PBE+D3(BJ) gives zinc-blende boron phosphide (-0.5% uniaxial strain along [111]) a strain energy E_s of 0.402 meV atom⁻¹ and a uniaxial stress (tension positive) of -2.143 GPa. LDA predicts that NaCl-type hafnium carbide (-2.4% biaxial strain in the (001) plane) has an electronic DOS in a window of about ±0.2 eV centered on the Fermi energy of 0.146 states/eV per atom. MACE-MPA-0+D3(BJ) (machine-learned potential) predicts that indium fluoride (space group Pm-3m, no. 221) (-1% biaxial strain in the (110) plane) (remark: without LO-TO splitting) has a highest Γ-point phonon frequency of 554 1/cm. BLYP predicts that PZT 50/50 (space group P4/mmm, no. 123) has a hole effective mass m_h* harmonically averaged over directions of 0.505 m_e. SevenNet-l3i5 (machine-learned potential) predicts that ZnCuS2 (space group P-4m2, no. 115) (-1% biaxial strain in the (110) plane) has an average volume per atom of 18.8 Å3/atom. PBE predicts that MoP (space group P-6m2) (-2% uniaxial strain along [11-20]) has an electronic DOS in a window of about ±0.2 eV centered on the Fermi energy of 0.370 states/eV per atom, an average Fermi velocity of 6.445 10⁵ m/s, a strain energy E_s of 5.178 meV atom⁻¹ and a uniaxial stress (tension positive) of -5.742 GPa. PET-OMAD-S (machine-learned potential) predicts that NbZrHf2O8 (space group P-4m2, no. 115) has an average volume per atom of 10.8 Å3/atom. EAM (force field) predicts that NiPtCoFe3 (space group P4mm, no. 99) (remark: doubtful: it relaxed to a cell whose proportions differ from the given one's by over 8%) has an average volume per atom of 11.6 Å3/atom.